Simulation summary

1. single P-for-Si substitution 0.4 Å under the terminating Sc plane of ScSi(010), in the c < a < b setting: rev-vdW-DF2 height of P above the clean surface's top atoms -0.26 Å, displacement of P from the lattice site 0.14 Å, distance from P to the nearest Si 2.65 Å, distance from P to the nearest Sc 2.66 Å, Bader charge of P -1.52 e, largest displacement of a host atom 0.08 Å